Computed values

With LAK, we obtain for Al5BP6 in P3m1 an average volume per atom of 19.4 A^3/atom.
With CHGNet 0.3.0 (machine-learned potential), we obtain for HfCo2Si in P4/mmm (-1% uniaxial strain along [110]) (remark: doubtful: it relaxed to a cell whose proportions differ from the given one's by over 8%) an average volume per atom of 13.2 A^3/atom.
Calculations on Ti3NbO8 in P2/m with MACE-MPA-0 (machine-learned potential) yield an average volume per atom of 11.1 A^3/atom.
Calculations on Sn3Si7 in R3m (-2.4% biaxial strain in the (0001) plane) with GFN1-xTB (tight binding) yield an average volume per atom of 24.0 A^3/atom.